DFT results

| Formula | Symmetry | Case | Theory | Result |
|---|---|---|---|---|
| Hf3C2Si | P6_3/mmc, No. 194 | - | LDA | formation energy per atom -0.94 eV atom⁻¹ |
| ScAl5N6 | P31m | - | PBEsol | compression modulus 189 GPa |
| Mn3Fe3Ni4 | P4/mmm, No. 123 | - | PET-OMat-S (machine-learned potential) | compression modulus 108 GPa |
| Sc2HfNiCu2Al3 | Amm2 | (010) surface, 6.0 Å film | HISS | D(E) averaged from about 0.2 eV below to about 0.2 eV above EF 0.690 states/eV per atom |